KRhF6 [R-3], at 20 GPa
functional: PBEsol
net spin moment: 0.25 Bohr magnetons per atom

Pt8NiAg [P2/m]
functional: PBEsol
net spin moment: 0.13 Bohr magnetons per atom